First-principles data

Compound & Symmetry & Functional & Result \\
\hline
Ca$_{3}$Ta$_{3}$WN$_{8}$ & R-3m, No. 166 & r²SCAN & principal component of the electric field gradient at the calcium site -3.31 ×10²¹ V/m²; calcium electric field gradient (EFG) asymmetry parameter 0.23; Ca quadrupolar coupling constant C$_{Q}$ (absolute value) 3.26 MHz; highest Ca NQR frequency 0.696 MHz; principal component of the electric field gradient at the tantalum site -3.92 ×10²¹ V/m²; tantalum electric field gradient (EFG) asymmetry parameter 0.15 \\
triclinic C10H12AgN7O3 & P-1 & r2SCAN+rVV10 & principal component of the electric field gradient at the silver site -20.2 ×10²¹ V/m²; silver electric field gradient (EFG) asymmetry parameter 0.39 \\
Tl$_{8}$SnO$_{6}$ & R-3, No. 148 & r2SCAN+rVV10 & principal component of the electric field gradient at the tin site -4.35 ×10²¹ V/m²; tin electric field gradient (EFG) asymmetry parameter 0.00; principal component of the electric field gradient at the oxygen site 3.18 ×10²¹ V/m²; oxygen electric field gradient (EFG) asymmetry parameter 0.65; O quadrupolar coupling constant C$_{Q}$ (absolute value) 1.97 MHz; highest O NQR frequency 0.552 MHz \\
AcSbF8 & P21/m & r²SCAN & principal component of the electric field gradient at the actinium site 24.5 ×10²¹ V/m²; actinium electric field gradient (EFG) asymmetry parameter 0.77; principal component of the electric field gradient at the antimony site -5.92 ×10²¹ V/m²; antimony electric field gradient (EFG) asymmetry parameter 0.23; Sb quadrupolar coupling constant C$_{Q}$ (absolute value) 77.7 MHz; highest Sb NQR frequency 23.1 MHz \\